Simulation summary

Calculations on a neutral Ag antisite on the Bi site in Sr$_{2}$Ag$_{2}$PBi in No. 156 (24-atom cell, chemical potentials of the pure elements) with SevenNet-l3i5 (machine-learned potential) yield a formation energy E$_{f}$ of 0.90 eV.
With DFT-HSE06, we obtain for a neutral Cu vacancy (site 1 of 7) in Cu14ZnGe in Amm2 (48-atom cell, from the pure elements) (remark: doubtful: it includes the strain energy of another functional's geometry) a formation energy E$_{f}$ of 1.13 eV.
Calculations on a neutral B vacancy (site 2 of 4) in GaB$_{4}$P$_{4}$Sb in No. 44 (50-atom cell, chemical potentials of the pure elements) with r2SCAN+SOC (remark: doubtful: it includes the strain energy of another functional's geometry) yield a formation energy E$_{f}$ of 0.92 eV.
With mBEEF, we obtain for neutral Ar at an interstitial site in Mg-Au-In compound Mg$_{12}$AuIn$_{3}$ in No. 123 (32-atom cell, chemical potentials of the pure elements) (remark: doubtful: it includes the strain energy of another functional's geometry) a formation energy E$_{f}$ of 5.18 eV.
With DFT-r2SCAN, we obtain for a neutral V vacancy in Ta4VN5 in P-6m2 (40-atom cell, from the pure elements) a formation energy E$_{f}$ of 3.97 eV.
Calculations on neutral H at an interstitial site in W-Pt-Ni compound WPt$_{2}$Ni$_{2}$ in No. 12 (30-atom cell, chemical potentials of the pure elements) with PET-OMat-S (machine-learned potential) yield a formation energy E$_{f}$ of 0.34 eV.
Calculations on a neutral Cr vacancy (next to 8 V) in V-Cr compound V$_{3}$Cr$_{5}$ in No. 123 (chromium-rich, 32 atoms/cell) with MS-PBEl (remark: doubtful: it includes the strain energy of another functional's geometry) yield a formation energy E$_{f}$ of 2.78 eV.
With DFT-r2SCAN, we obtain for a neutral Th vacancy in BaThP2O8 in C2/c (48-atom cell, from the pure elements) a formation energy E$_{f}$ of 19.90 eV.
With r2SCAN+rVV10, we obtain for a neutral N vacancy in zirconium nitride Zr$_{3}$N in No. 167 (nitrogen-rich, 32 atoms/cell) a formation energy E$_{f}$ of 4.28 eV.
Calculations on a neutral Au vacancy in AuCuSi in F-43m (24-atom cell, from the pure elements) with DFT-HSE06 (remark: doubtful: it includes the strain energy of another functional's geometry) yield a formation energy E$_{f}$ of 1.41 eV.
Calculations on a neutral Ga antisite on the Ge site in platinum gallium germanide Pt$_{6}$GaGe in No. 121 (32-atom cell, chemical potentials of the pure elements) with PET-MAD-S 1.6 (machine-learned potential) yield a formation energy E$_{f}$ of -0.72 eV.
With DFT-r2SCAN, we obtain for a neutral Ni antisite on the Si site in yttrium nickel silicide Y$_{2}$NiSi$_{3}$ in No. 191 (24-atom cell, chemical potentials of the pure elements) a formation energy E$_{f}$ of 1.13 eV.
Calculations on a neutral As vacancy (site 3 of 4) in BeAs2 in P21/c (48-atom cell, As-rich) with SCAN+rVV10 (remark: doubtful: it includes the strain energy of another functional's geometry) yield a formation energy E$_{f}$ of 2.88 eV.
With DFT (LDA), we obtain for a neutral Mg vacancy in Ca-Mg-Au compound Ca$_{2}$MgAu in No. 123 (32-atom cell, chemical potentials of the pure elements) (remark: doubtful: it includes the strain energy of another functional's geometry) a formation energy E$_{f}$ of 0.99 eV.
Calculations on a neutral S vacancy in Y$_{4}$Se$_{3}$S in No. 221 (32-atom cell, chemical potentials of the pure elements) with vdW-DF-cx (remark: doubtful: it includes the strain energy of another functional's geometry) yield a formation energy E$_{f}$ of 4.71 eV.
With DFT-HSE06, we obtain for a neutral In vacancy in Nb-Ag-In compound NbAgIn$_{2}$ in No. 123 (32-atom cell, chemical potentials of the pure elements) (remark: doubtful: it includes the strain energy of another functional's geometry) a formation energy E$_{f}$ of 1.79 eV.